First-principles data

compound	space group	system	method	remark	result
AlB4N5	Imm2	-	PET-OMat-S (machine-learned potential)	-	min. optical phonon freq. at Γ (imag. as negative) 287.4 1/cm; orientation-averaged phonon thermal conductivity at 300 K 149.6 W/m-K; directionally averaged lattice thermal conductivity at 300 K without isotope scattering 167.8 W/m-K
MgLu2GeO6	R3	+2.4% biaxial strain in the (0001) plane, other dimensions held	DFT (PBEsol)	-	min. optical phonon freq. at Γ (imag. as negative) 116.9 1/cm; relative permittivity ε$_{r}$ (electronic contribution, averaged over directions) 4.231; directionally averaged long-wavelength refractive index 2.057; birefringence (n$_{e}$ − n$_{o}$) -0.054
tetragonal FeIr$_{3}$	P4/mmm	(110)-plane biaxial strain: +3.6%	LDA+SOC	-	mean density of states in a window of roughly ±0.4 eV centred on E$_{F}$ 1.200 states/eV per atom; maximum site-projected spin moment 2.198 μB; largest orbital moment magnitude on any atom 0.118 μB
CaBa2Br6	R-3m	-	DFT (LDA)	-	formation energy -2.37 eV per atom
rhombohedral Ge$_{2}$HgO$_{6}$Zn	R3	-	QSGW	-	calculated electronic band gap 3.41 eV
tetragonal As$_{2}$KMg$_{2}$Na	P4mm	-	DFT (r2SCAN)	-	a 4.478 Å; c lattice constant 7.489 Å; D$_{calc}$ 2.880 g/cm^3; mean nearest-neighbour distance 2.897 Å
trigonal AlCu$_{2}$GaO$_{4}$	P$\bar{3}$m1	-	HSE06+BSE	-	E$_{B}$ of the lowest-lying direct exciton 0.507 eV; BSE refractive index at 589 nm 2.473
monoclinic NiP$_{2}$O$_{6}$ (nickel metaphosphate)	C2/m	-	DFT (PBEsol)	without LO-TO splitting	highest Γ-point phonon frequency 1213 1/cm